compound & space group & theory & volume per atom [Å3/atom] \\
\hline
rhombohedral NaSbBr6 & R-3 & DFT (r2SCAN) & 32.3 \\